First-principles data

- polar orthorhombic Hf0.5Zr0.5O2(111) thin film (space group Pca2_1) with platinum (111) top and bottom electrodes shorted together, 6 cation planes thick, ordered alloy, fcc Pt strained to fit the film, abrupt single-domain model, polarization counted from cubic fluorite, with W in place of all the outermost cations and 1 O added for each outermost cation at its top interface, polarized away from the top interface, at the interface that the polarization points toward: r²SCAN+rVV10 (remark: not checked against measurements; an electrode reconstructed; the film became distorted at an interface) Zr(film)–Pt(electrode) contacts per unit interface area 15.5 per nm², shortest distance from a film zirconium atom to an electrode platinum atom 2.85 Å, average Zr–Pt contact length (Zr in the film, Pt in the electrode) 3.32 Å